Calculated properties

When SiH3(NMe2) adsorbed on fluorinated hexagonal La2O3(0001), with 15.0 F per nm² (adsorbed as the whole molecule, 0.83 per square nanometre) is calculated with r2SCAN+rVV10 (remark: one of several forms of this termination; the surface is metastable, as it has a lower form), the shortest bond from adsorbate N to surface La is 2.75 Å, the largest change in Si-N bond length on adsorption is 0.051 Å and the largest change in C-N bond length on adsorption is 0.029 Å.